Computed values

[HISS] one added water molecule (whole or as two hydroxyls) in amorphous In-Ga oxide (In:Ga = 1:1), at a site beside a void where it rests at charge 0 as two hydroxyls, with O bonded to In at 2.16 Å, In at 2.31 Å, In at 2.50 Å, and O bonded to Ga at 1.95 Å, In at 2.35 Å, In at 2.38 Å (remark: a learned potential made the glass; not checked against measurements, and a related check on crystals missed; one site in one model): energy as two hydroxyls less that as the whole molecule = -0.42 eV
[HISS] interstitial H2O (molecular or as 2 OH) in a-In-Ga-Zn-O with In:Ga:Zn = 2:3:1, at a site beside a void where it rests at charge 0 as two hydroxyls, with O bonded to Ga at 1.93 Å, In at 2.21 Å, and O bonded to Zn at 2.04 Å, In at 2.19 Å (remark: a learned potential made the glass; not checked against measurements, and a related check on crystals missed; one site in one model): energy as two hydroxyls less that as the whole molecule = -1.07 eV
[DFT-HSE06] one added water molecule (whole or as two hydroxyls) in amorphous In-Ga-Zn oxide (In:Ga:Zn = 3:2:1), at a site beside a void where it rests at charge 0 as two hydroxyls, with O bonded to Ga at 1.92 Å, In at 2.19 Å, In at 2.40 Å, and O bonded to In at 2.07 Å, In at 2.13 Å (remark: a learned potential made the glass; not checked against measurements, and a related check on crystals missed; one site in one model): energy as two hydroxyls less that as the whole molecule = -0.55 eV
[HISS] interstitial H2O (molecular or as 2 OH) in a-In-Ga-Zn-O with In:Ga:Zn = 1:1:4, at a site beside a void where it rests at charge 0 as two hydroxyls, with O bonded to Zn at 2.06 Å, Zn at 2.14 Å, In at 2.20 Å, and O bonded to Zn at 2.06 Å, In at 2.20 Å (remark: a learned potential made the glass; not checked against measurements, and a related check on crystals missed; one site in one model): energy as two hydroxyls less that as the whole molecule = -2.10 eV